Computed values

crystal  symmetry  theory  cell volume per atom [Å^3/atom]
Sr3ZnSi2  P2_1/c, no. 14  r²SCAN  32.9